crystal & system & theory & remark & binding energy Eb of the oxygen 1s level with respect to the vacuum level of the surface without adsorbates (calibrated to one measured line) [eV] & O 1s core-level shift with respect to the substrate line [eV] & initial-state term of ΔEB(O 1s) relative to the substrate line [eV] & final-state term of ΔEB(O 1s) relative to the substrate peak [eV] \\
\hline
a-HfO2 (6.7 OH/nm²) & surface O atom (bonded to 3 Hf, and to Zr of the adsorbate; 2.6 Å below the adsorbate-free surface's top heavy atom) beside the adsorbed product of the step O-H* + Zr(NMe2)4 → O-Zr(NMe2)3* + HNMe2, adsorbed at an areal density of 0.84/nm² & r2SCAN ΔSCF on r2SCAN+rVV10 geometries & its lab check passed, but had no case like this; one small patch, and a learned potential made the glass; the product may have lower forms & 534.82 & 0.47 & 0.45 & 0.02 \\